DFT results

| formula | system | functional | remark | energy of substitutional B above the most favourable B configuration there [eV] | relative stability of the B interstitial (energy above the lowest-energy B state there) [eV] |
|---|---|---|---|---|---|
| B diffusion along the coincidence interface of Rh(111) with Al-terminated α-Al2O3(0001) | matched at 3:1 surface cells, rotated by 30°, Al2O3 strained by -2.2% and -2.2% | DFT (PBEsol) | the same calculation in r2SCAN missed its lab check; an idealized interface; the cell's two interfaces act on each other across the thin layer | 1.10 | 0.00 |
| B diffusion along the coincidence interface of W(001) with TiN(001) | matched at 8:9 surface cells, rotated by 45°, TiN strained by -0.2% and -0.2% | RPBE | the same calculation in r2SCAN missed its lab check; an idealized interface | 0.90 | 0.00 |
| B diffusion along the Σ5 (001) twist grain boundary in fcc Ir | - | RPBE | the same calculation in r2SCAN missed its lab check | 0.83 | 0.00 |
| B diffusion along the Σ11 (332)[1-10] symmetric tilt grain boundary in bcc Mo | - | RPBE | the same calculation in r2SCAN missed its lab check | 0.91 | 0.00 |